First-principles data

According to r²SCAN+D3(BJ), Mo$_4$Se$_3$S$_5$ in Cm, No. 8 (-3.6% biaxial strain in the (100) plane, other dimensions held) has a direction-averaged hole mass m$_h$ (harmonic mean) of 1.006 m0, an E$_{strained}$ − E$_{unstrained}$ of 45.21 meV per atom and an average in-plane stress (tensile positive) of -11.21 GPa.
According to PBE+D3(BJ), W2S3Te in P3m1 has a volume of 18.9 Å³ per atom.